Calculated properties

## PdNb₃ (space group Cmmm)
HSE06 results
remark: doubtful: it includes the strain energy of another functional's geometry
ΔE relative to Pm3̄n: -4.96 meV/atom